Calculated properties

We ran MS2 on MnNiGeSn (F-43m) and found that its DOS within ~0.2 eV of E_F is 0.603 states/eV per atom, its Fermi velocity averaged over the Fermi surface is 4.361 10⁵ m/s, its spin polarisation near the Fermi level is -6.45 % and its largest single-site spin moment (m_max) is 3.996 μB.